Relaxed structures from a DFT study of the ligand transfer F* + Hacac → acac* + HF, which hands acac to a top Y atom (originally bonded to 3 O and 3 F) on fluorinated bixbyite Y2O3(111), with 3.1 F per nm²

They can include metastable forms and reference structures, such as a clean host or a free molecule. Learned potentials proposed many of the starting structures, and made any amorphous part.

A slab (C5F12H8O68Y48), relaxed in r2SCAN+rVV10 with the first 43 atoms held:
141
Lattice="14.9658 0 0 -7.4829 12.9608 0 0 0 27.5" pbc="T T F"
F 4.047 0.017 6.001
F 12.923 3.493 6
F 5.474 9.456 6.006
F 0.049 6.609 6.212
F -1.782 9.61 6.212
F 1.732 9.696 6.212
O 3.622 6.319 6.573
O -3.82 6.661 6.574
O 0.197 12.935 6.573
O 10.936 0.109 6.799
O 9.258 3.16 6.781
O 2.113 3.43 6.799
O 5.593 3.358 6.781
O 7.597 6.435 6.781
O 9.4 9.412 6.8
Y -1.973 5.538 7.064
Y 3.67 8.479 7.064
Y -1.698 11.896 7.064
Y 3.773 2.04 7.223
Y 7.346 2.067 7.154
Y 11.31 2.242 7.223
Y 9.499 5.325 7.154
Y 5.602 5.561 7.154
Y 7.366 8.671 7.223
Y 0 8.637 7.348
Y 1.765 5.469 7.401
Y -3.626 8.694 7.401
Y 1.86 11.75 7.401
Y 0.272 2.369 7.498
Y -5.563 11.536 7.499
Y 5.291 12.004 7.497
O 1.866 0.789 7.745
O 13.347 1.215 7.743
O 7.237 10.947 7.746
O 5.519 0.789 8.097
O 11.52 4.381 8.097
O -0.263 4.499 8.07
O 5.409 7.783 8.095
O 3.713 10.479 8.072
O -3.451 10.934 8.072
O -1.658 7.551 8.281
O 1.77 7.746 8.28
O -0.112 10.617 8.281
O 7.596 2.298 9.308
O 5.701 5.231 9.298
O 9.166 5.395 9.301
O 11.036 1.939 9.475
O 3.653 2.425 9.46
O 7.759 8.578 9.459
O 2.042 5.159 9.615
O -4.049 8.609 9.612
O 1.996 12.15 9.625
O 0.255 2.145 9.718
O -5.752 11.673 9.715
O 5.504 12.103 9.715
Y 2.121 0.933 10.096
Y 13.101 1.362 10.098
Y 7.234 10.655 10.092
Y 5.637 1.333 10.185
Y 10.983 4.193 10.193
Y 5.825 7.408 10.184
Y 0.012 4.329 10.292
Y 7.486 4.308 10.345
Y -3.748 10.79 10.293
Y 3.736 10.808 10.301
Y 9.15 1.215 10.506
Y 3.971 4.428 10.454
Y 1.878 7.295 10.517
Y 9.326 7.297 10.457
Y -2.123 7.688 10.501
Y 0.229 10.928 10.505
O -0.234 6.499 10.875
O 1.986 9.519 10.889
O -1.763 9.908 10.864
O 4.035 0.01 10.996
O -2.014 3.487 10.978
O 5.481 9.459 10.986
O 7.204 0.051 11.184
O 11.302 6.199 11.174
O 3.931 6.691 11.178
O 5.789 3.223 11.368
O 9.264 3.385 11.393
O 7.379 6.323 11.374
O 13.205 0.873 12.336
O 1.66 1.097 12.328
O 7.624 10.975 12.317
O 0.293 4.158 12.513
O 3.448 4.259 12.546
O 9.447 7.842 12.549
O -4.05 10.657 12.509
O 3.791 11.146 12.516
O 9.537 0.82 12.631
O -1.864 7.817 12.826
O 0.167 10.614 12.794
O 1.627 7.457 12.855
Y -0.241 6.275 13.101
Y 2.179 9.675 13.133
Y -1.971 10.017 13.102
Y -1.739 3.176 13.18
Y 5.626 9.851 13.188
Y -3.865 12.898 13.202
Y -7.47 12.953 13.252
Y 3.641 6.419 13.407
Y -3.762 6.584 13.398
Y 0.085 12.872 13.394
Y 1.965 3.094 13.548
Y 5.442 3.322 13.51
Y 7.623 6.572 13.523
Y 9.176 9.712 13.542
Y 11.351 0.154 13.598
Y 9.337 3.063 13.565
O -2.076 5.214 13.821
O 4.01 8.566 13.833
O -1.949 12.138 13.847
O 7.313 2.16 13.916
O 9.374 5.282 13.901
O 5.696 5.488 13.905
O 11.375 2.368 13.971
O 3.806 1.966 14.072
O 7.284 8.676 14.064
F -0.041 2.035 14.394
F 5.81 11.85 14.386
F -5.69 11.986 14.406
F 1.933 11.742 14.484
F 1.99 5.174 14.606
F -3.948 8.688 14.569
H 10.468 1.874 15.895
O 11.164 0.347 16.003
O 9.628 2.384 16.106
H 7.002 2.387 16.3
H 3.97 10.873 16.552
C 2.894 12.701 16.777
C 8.848 1.645 16.888
C 7.571 2.3 17.234
H 2.313 10.684 17.2
C 3.21 11.303 17.202
C 9.202 0.377 17.271
H 7.751 3.31 17.606
H 1.052 12.79 17.92
H 7.002 1.723 17.958
H 3.594 11.322 18.227

A slab (C5F12H8O68Y48), relaxed in r2SCAN+rVV10 with the first 43 atoms held:
141
Lattice="14.9658 0 0 -7.4829 12.9608 0 0 0 27.5" pbc="T T F"
F 4.047 0.017 6.001
F 12.923 3.493 6
F 5.474 9.456 6.006
F 0.049 6.609 6.212
F -1.782 9.61 6.212
F 1.732 9.696 6.212
O 3.622 6.319 6.573
O -3.82 6.661 6.574
O 0.197 12.935 6.573
O 10.936 0.109 6.799
O 9.258 3.16 6.781
O 2.113 3.43 6.799
O 5.593 3.358 6.781
O 7.597 6.435 6.781
O 9.4 9.412 6.8
Y -1.973 5.538 7.064
Y 3.67 8.479 7.064
Y -1.698 11.896 7.064
Y 3.773 2.04 7.223
Y 7.346 2.067 7.154
Y 11.31 2.242 7.223
Y 9.499 5.325 7.154
Y 5.602 5.561 7.154
Y 7.366 8.671 7.223
Y 0 8.637 7.348
Y 1.765 5.469 7.401
Y -3.626 8.694 7.401
Y 1.86 11.75 7.401
Y 0.272 2.369 7.498
Y -5.563 11.536 7.499
Y 5.291 12.004 7.497
O 1.866 0.789 7.745
O 13.347 1.215 7.743
O 7.237 10.947 7.746
O 5.519 0.789 8.097
O 11.52 4.381 8.097
O -0.263 4.499 8.07
O 5.409 7.783 8.095
O 3.713 10.479 8.072
O -3.451 10.934 8.072
O -1.658 7.551 8.281
O 1.77 7.746 8.28
O -0.112 10.617 8.281
O 7.591 2.311 9.301
O 5.703 5.232 9.296
O 9.165 5.403 9.299
O 11.04 1.947 9.464
O 3.654 2.422 9.453
O 7.756 8.577 9.456
O 2.035 5.151 9.615
O -4.047 8.614 9.614
O 2.005 12.144 9.625
O 0.25 2.142 9.721
O -5.749 11.672 9.713
O 5.501 12.104 9.722
Y 2.123 0.933 10.088
Y 13.094 1.363 10.104
Y 7.235 10.653 10.083
Y 5.639 1.333 10.183
Y 10.99 4.207 10.188
Y 5.819 7.408 10.183
Y 0.009 4.322 10.299
Y 7.484 4.313 10.345
Y -3.743 10.792 10.296
Y 3.733 10.812 10.322
Y 3.972 4.418 10.442
Y 9.156 1.221 10.475
Y 1.874 7.286 10.512
Y 9.324 7.302 10.455
Y -2.125 7.695 10.502
Y 0.247 10.927 10.515
O -0.242 6.495 10.878
O 1.997 9.503 10.906
O -1.749 9.915 10.87
O 4.034 0.009 10.99
O 12.945 3.485 10.993
O 5.477 9.466 10.981
O 7.211 0.052 11.158
O 11.303 6.209 11.173
O 3.924 6.675 11.158
O 5.791 3.221 11.369
O 9.276 3.402 11.376
O 7.373 6.329 11.376
O 13.184 0.88 12.344
O 1.666 1.105 12.314
O 7.637 10.962 12.297
O 0.281 4.153 12.532
O 3.445 4.238 12.528
O 9.437 7.843 12.546
O -4.037 10.649 12.517
O 9.565 0.859 12.574
O 3.762 11.126 12.581
O -1.87 7.827 12.834
O 0.205 10.62 12.815
O 1.625 7.429 12.868
Y -0.264 6.272 13.098
Y -1.94 10.035 13.101
Y -1.755 3.164 13.199
Y 2.184 9.616 13.165
Y 5.64 9.845 13.178
Y -3.869 12.896 13.195
Y -7.469 12.953 13.21
Y 3.647 6.376 13.381
Y -3.772 6.593 13.403
Y 0.076 12.929 13.379
Y 1.97 3.085 13.549
Y 9.359 3.066 13.525
Y 5.454 3.313 13.52
Y 7.622 6.572 13.525
Y 9.179 9.71 13.544
Y 11.305 0.167 13.644
O -2.095 5.21 13.818
O 4.061 8.503 13.777
O -1.944 12.158 13.815
O 7.349 2.196 13.883
O 9.375 5.282 13.897
O 5.696 5.48 13.903
O 11.362 2.35 14.048
O 3.809 1.959 14.064
O 7.288 8.676 14.084
F -0.048 2.012 14.402
F 5.886 11.838 14.353
F -5.702 11.992 14.398
F 1.816 12.047 14.525
F 2.053 5.136 14.637
F -3.991 8.658 14.595
H 2.724 11.148 15.797
O 2.712 10.164 15.963
O 3.876 12.539 16.009
H 4.171 7.866 16.074
H 13.448 0.836 16.615
C 3.748 9.795 16.707
C 4.764 12.038 16.739
C 3.793 8.343 16.986
C 4.713 10.67 17.135
H 2.793 7.955 17.181
H 6.843 12.342 17.178
C 5.901 12.889 17.213
H 5.51 10.274 17.749
H 4.459 8.111 17.812
H 13.207 0.211 18.255

A slab (C5F12H8O68Y48), relaxed in r2SCAN+rVV10 with the first 43 atoms held:
141
Lattice="14.9658 0 0 -7.4829 12.9608 0 0 0 27.5" pbc="T T F"
F 4.047 0.017 6.001
F 12.923 3.493 6
F 5.474 9.456 6.006
F 0.049 6.609 6.212
F -1.782 9.61 6.212
F 1.732 9.696 6.212
O 3.622 6.319 6.573
O -3.82 6.661 6.574
O 0.197 12.935 6.573
O 10.936 0.109 6.799
O 9.258 3.16 6.781
O 2.113 3.43 6.799
O 5.593 3.358 6.781
O 7.597 6.435 6.781
O 9.4 9.412 6.8
Y -1.973 5.538 7.064
Y 3.67 8.479 7.064
Y -1.698 11.896 7.064
Y 3.773 2.04 7.223
Y 7.346 2.067 7.154
Y 11.31 2.242 7.223
Y 9.499 5.325 7.154
Y 5.602 5.561 7.154
Y 7.366 8.671 7.223
Y 0 8.637 7.348
Y 1.765 5.469 7.401
Y -3.626 8.694 7.401
Y 1.86 11.75 7.401
Y 0.272 2.369 7.498
Y -5.563 11.536 7.499
Y 5.291 12.004 7.497
O 1.866 0.789 7.745
O 13.347 1.215 7.743
O 7.237 10.947 7.746
O 5.519 0.789 8.097
O 11.52 4.381 8.097
O -0.263 4.499 8.07
O 5.409 7.783 8.095
O 3.713 10.479 8.072
O -3.451 10.934 8.072
O -1.658 7.551 8.281
O 1.77 7.746 8.28
O -0.112 10.617 8.281
O 7.59 2.316 9.298
O 5.706 5.235 9.294
O 9.169 5.405 9.299
O 3.65 2.42 9.449
O 11.042 1.948 9.463
O 7.754 8.581 9.458
O 2.034 5.145 9.609
O -4.04 8.62 9.617
O 2.009 12.146 9.624
O 0.248 2.14 9.72
O -5.746 11.668 9.714
O 5.496 12.103 9.725
Y 2.121 0.93 10.089
Y 13.093 1.362 10.104
Y 7.233 10.654 10.089
Y 5.637 1.335 10.178
Y 10.993 4.21 10.189
Y 5.818 7.412 10.185
Y 0.007 4.317 10.297
Y 7.484 4.316 10.343
Y -3.737 10.795 10.3
Y 3.729 10.816 10.331
Y 3.975 4.415 10.432
Y 9.156 1.224 10.472
Y 1.874 7.268 10.496
Y 9.326 7.305 10.453
Y -2.122 7.703 10.505
Y 0.259 10.94 10.519
O -0.249 6.492 10.871
O 1.988 9.487 10.881
O -1.728 9.928 10.885
O 4.031 0.009 10.99
O 12.948 3.484 10.992
O 5.466 9.471 10.994
O 7.206 0.06 11.145
O 11.309 6.215 11.172
O 3.927 6.67 11.151
O 5.787 3.224 11.357
O 9.277 3.403 11.373
O 7.375 6.332 11.372
O 1.661 1.098 12.314
O 7.639 10.962 12.296
O 13.182 0.878 12.35
O 0.283 4.156 12.529
O 3.44 4.228 12.514
O 9.438 7.844 12.54
O -4.023 10.641 12.523
O 9.564 0.843 12.564
O 3.717 11.125 12.617
O 1.631 7.386 12.848
O -1.863 7.841 12.839
O 0.26 10.667 12.867
Y -0.273 6.268 13.09
Y 2.185 9.535 13.131
Y -1.916 10.053 13.108
Y -1.75 3.169 13.198
Y 5.628 9.842 13.2
Y -7.472 12.946 13.223
Y -3.88 12.894 13.194
Y 7.531 0.02 13.381
Y 3.661 6.353 13.375
Y -3.774 6.6 13.405
Y 1.967 3.079 13.549
Y 9.355 3.077 13.521
Y 5.441 3.315 13.508
Y 7.623 6.573 13.521
Y 9.18 9.708 13.543
Y 11.319 0.198 13.643
O -2.096 5.215 13.814
O 4.06 8.478 13.785
O -1.951 12.17 13.81
O 7.336 2.229 13.855
O 9.378 5.288 13.894
O 5.702 5.473 13.884
O 11.358 2.377 14.022
O 3.803 1.954 14.061
O 7.288 8.675 14.075
F -0.043 2.018 14.395
F 5.909 11.81 14.362
F -5.699 11.986 14.397
F 2.083 5.12 14.645
F -4.015 8.637 14.611
F 1.676 12.491 14.843
H 2.167 11.322 15.443
O 2.292 10.302 15.589
O 3.981 12.634 15.924
H 3.13 7.871 16.02
C 3.108 9.892 16.558
C 2.891 8.465 16.907
C 4.473 11.979 16.854
H 1.843 8.293 17.158
C 4.057 10.648 17.186
H 6.535 12.126 17.276
H 13.129 0.683 17.488
C 5.604 12.568 17.645
H 3.527 8.144 17.729
H 4.595 10.156 17.985
H 5.529 12.333 18.707

A slab (C5F11H7O68Y48), relaxed in r2SCAN+rVV10 with the first 43 atoms held:
139
Lattice="14.9658 0 0 -7.4829 12.9608 0 0 0 27.5" pbc="T T F"
F 4.047 0.017 6.001
F 12.923 3.493 6
F 5.474 9.456 6.006
F 0.049 6.609 6.212
F -1.782 9.61 6.212
F 1.732 9.696 6.212
O 3.622 6.319 6.573
O -3.82 6.661 6.574
O 0.197 12.935 6.573
O 10.936 0.109 6.799
O 9.258 3.16 6.781
O 2.113 3.43 6.799
O 5.593 3.358 6.781
O 7.597 6.435 6.781
O 9.4 9.412 6.8
Y -1.973 5.538 7.064
Y 3.67 8.479 7.064
Y -1.698 11.896 7.064
Y 3.773 2.04 7.223
Y 7.346 2.067 7.154
Y 11.31 2.242 7.223
Y 9.499 5.325 7.154
Y 5.602 5.561 7.154
Y 7.366 8.671 7.223
Y 0 8.637 7.348
Y 1.765 5.469 7.401
Y -3.626 8.694 7.401
Y 1.86 11.75 7.401
Y 0.272 2.369 7.498
Y -5.563 11.536 7.499
Y 5.291 12.004 7.497
O 1.866 0.789 7.745
O 13.347 1.215 7.743
O 7.237 10.947 7.746
O 5.519 0.789 8.097
O 11.52 4.381 8.097
O -0.263 4.499 8.07
O 5.409 7.783 8.095
O 3.713 10.479 8.072
O -3.451 10.934 8.072
O -1.658 7.551 8.281
O 1.77 7.746 8.28
O -0.112 10.617 8.281
O 7.588 2.31 9.3
O 5.7 5.235 9.296
O 9.169 5.405 9.3
O 11.039 1.944 9.469
O 3.65 2.422 9.455
O 7.754 8.582 9.462
O 2.042 5.146 9.607
O -4.038 8.618 9.618
O 1.999 12.146 9.622
O 0.251 2.14 9.716
O -5.746 11.667 9.713
O 5.496 12.105 9.724
Y 2.118 0.929 10.093
Y 13.099 1.365 10.105
Y 7.234 10.656 10.096
Y 5.632 1.338 10.179
Y 10.989 4.203 10.191
Y 5.819 7.414 10.187
Y 0.007 4.319 10.291
Y 7.482 4.316 10.337
Y -3.738 10.794 10.297
Y 3.732 10.828 10.324
Y 3.976 4.419 10.448
Y 9.153 1.219 10.483
Y 1.877 7.258 10.491
Y 9.328 7.304 10.457
Y -2.117 7.696 10.508
Y 0.245 10.943 10.51
O -0.243 6.489 10.865
O 1.98 9.492 10.868
O -1.73 9.927 10.893
O 4.031 0.01 10.989
O -2.014 3.49 10.977
O 5.459 9.473 10.994
O 7.195 0.052 11.151
O 11.31 6.209 11.174
O 3.931 6.675 11.166
O 5.79 3.224 11.367
O 9.263 3.395 11.372
O 7.377 6.33 11.37
O 13.207 0.89 12.343
O 1.658 1.092 12.321
O 7.641 10.967 12.301
O 0.29 4.152 12.51
O 3.445 4.239 12.534
O 9.448 7.841 12.548
O -4.032 10.644 12.514
O 9.537 0.812 12.582
O 3.697 11.132 12.599
O 1.633 7.397 12.821
O -1.849 7.832 12.832
O 0.26 10.666 12.9
Y -0.252 6.258 13.095
Y 2.179 9.542 13.07
Y -1.946 10.037 13.117
Y -1.744 3.175 13.185
Y 5.614 9.837 13.205
Y -3.883 12.895 13.192
Y 7.487 12.945 13.253
Y 7.533 0.003 13.376
Y 3.652 6.373 13.401
Y -3.761 6.593 13.404
Y 1.959 3.079 13.546
Y 9.333 3.079 13.519
Y 5.435 3.32 13.515
Y 7.623 6.572 13.521
Y 9.174 9.712 13.538
Y 11.349 0.21 13.651
O -2.077 5.22 13.822
O 4.017 8.51 13.809
O -1.958 12.157 13.817
O 7.316 2.201 13.897
O 11.338 2.424 13.93
O 9.377 5.287 13.896
O 5.697 5.481 13.889
O 3.8 1.955 14.066
O 7.282 8.671 14.055
F 5.854 11.792 14.318
F -0.035 2.036 14.389
F -5.689 11.98 14.4
F 2.004 5.152 14.607
F -3.954 8.676 14.572
O 1.813 12.595 15.026
O 11.87 0.357 15.877
H 6.97 0.588 16.114
C 1.523 12.908 16.247
H -0.317 11.809 16.311
C 0.075 12.778 16.63
C 11.293 0.611 16.96
C 9.91 0.42 17.185
H -0.088 12.897 17.699
H 12.439 2.183 17.791
C 12.141 1.169 18.068
H 13.055 0.581 18.153
H 9.524 0.654 18.167
H 11.626 1.201 19.026

A slab (C5F12H8O68Y48), relaxed in r2SCAN+rVV10 with the first 43 atoms held:
141
Lattice="14.9658 0 0 -7.4829 12.9608 0 0 0 27.5" pbc="T T F"
F 4.047 0.017 6.001
F 12.923 3.493 6
F 5.474 9.456 6.006
F 0.049 6.609 6.212
F -1.782 9.61 6.212
F 1.732 9.696 6.212
O 3.622 6.319 6.573
O -3.82 6.661 6.574
O 0.197 12.935 6.573
O 10.936 0.109 6.799
O 9.258 3.16 6.781
O 2.113 3.43 6.799
O 5.593 3.358 6.781
O 7.597 6.435 6.781
O 9.4 9.412 6.8
Y -1.973 5.538 7.064
Y 3.67 8.479 7.064
Y -1.698 11.896 7.064
Y 3.773 2.04 7.223
Y 7.346 2.067 7.154
Y 11.31 2.242 7.223
Y 9.499 5.325 7.154
Y 5.602 5.561 7.154
Y 7.366 8.671 7.223
Y 0 8.637 7.348
Y 1.765 5.469 7.401
Y -3.626 8.694 7.401
Y 1.86 11.75 7.401
Y 0.272 2.369 7.498
Y -5.563 11.536 7.499
Y 5.291 12.004 7.497
O 1.866 0.789 7.745
O 13.347 1.215 7.743
O 7.237 10.947 7.746
O 5.519 0.789 8.097
O 11.52 4.381 8.097
O -0.263 4.499 8.07
O 5.409 7.783 8.095
O 3.713 10.479 8.072
O -3.451 10.934 8.072
O -1.658 7.551 8.281
O 1.77 7.746 8.28
O -0.112 10.617 8.281
O 7.58 2.318 9.299
O 5.69 5.228 9.301
O 9.163 5.402 9.296
O 11.035 1.951 9.456
O 3.651 2.422 9.464
O 7.755 8.582 9.452
O 2.033 5.148 9.624
O -4.037 8.619 9.615
O 2.002 12.154 9.614
O 0.251 2.14 9.722
O -5.75 11.668 9.721
O 5.501 12.099 9.711
Y 2.119 0.935 10.105
Y 13.093 1.363 10.082
Y 7.232 10.652 10.088
Y 5.633 1.335 10.188
Y 10.99 4.213 10.184
Y 5.819 7.407 10.182
Y 0.015 4.317 10.321
Y 7.478 4.319 10.344
Y -3.742 10.787 10.3
Y 3.736 10.802 10.296
Y 9.324 7.307 10.441
Y 9.146 1.231 10.455
Y 3.964 4.417 10.474
Y 1.858 7.278 10.514
Y -2.109 7.69 10.512
Y 0.246 10.949 10.502
O -0.251 6.475 10.906
O 1.98 9.512 10.869
O -1.734 9.918 10.878
O 4.031 0.003 10.994
O 12.944 3.481 10.981
O 5.475 9.459 10.99
O 7.211 0.063 11.173
O 11.302 6.22 11.158
O 3.924 6.685 11.157
O 5.793 3.222 11.376
O 9.278 3.407 11.376
O 7.378 6.331 11.368
O 13.16 0.861 12.296
O 1.656 1.098 12.345
O 7.609 10.961 12.315
O 9.558 0.863 12.545
O 9.431 7.854 12.527
O -4.024 10.635 12.533
O 3.758 11.127 12.518
O 0.273 4.136 12.58
O 3.447 4.243 12.573
O 1.613 7.467 12.816
O 0.234 10.662 12.834
O -1.861 7.835 12.868
Y 2.18 9.617 13.1
Y -1.916 10.049 13.098
Y -1.775 3.15 13.178
Y -0.248 6.257 13.164
Y 5.621 9.859 13.195
Y -3.863 12.894 13.2
Y 7.471 12.948 13.21
Y 3.678 6.425 13.379
Y -3.785 6.61 13.381
Y 0.116 12.927 13.404
Y 11.304 0.152 13.544
Y 9.366 3.07 13.525
Y 5.461 3.318 13.524
Y 7.627 6.577 13.519
Y 9.171 9.707 13.55
Y 1.978 3.082 13.644
O -2.148 5.188 13.778
O 4.021 8.56 13.814
O -1.921 12.165 13.818
O 7.372 2.197 13.897
O 9.382 5.283 13.902
O 5.712 5.493 13.883
O 3.84 1.941 14.048
O 11.355 2.307 14.084
O 7.276 8.679 14.065
F -0.173 1.94 14.353
F 5.755 11.899 14.398
F -5.714 11.992 14.402
F 2.049 5.356 14.529
F -4.064 8.606 14.639
F 2.011 12.089 14.598
H 0.817 5.023 15.798
O 1.446 3.321 16.009
O -0.03 5.52 15.968
H -2.745 5.41 16.079
H 1.491 0.883 16.61
C 0.569 2.802 16.739
C -0.865 4.804 16.712
C -2.146 5.489 16.994
C -0.589 3.53 17.137
H -0.209 0.848 17.17
C 0.737 1.39 17.209
H -1.981 6.547 17.202
H -1.33 3.037 17.751
H -2.681 5.019 17.814
H 1.067 1.398 18.252
